Computed values

Q: What does PET-MAD-S 1.6 (machine-learned potential) give for GaAl3O6 (R3) (+2% uniaxial strain along [0001])?
A: The strain energy is 4.352 meV/atom and the applied uniaxial stress (σ > 0 for tension) is 7.826 GPa.